First-principles data

Task: estimate the optB88-vdW result for YNiC2 in Amm2.
Answer: density of states within about 0.2 eV of the Fermi level 0.316 states/eV per atom and mean Fermi velocity 3.572 10⁵ m/s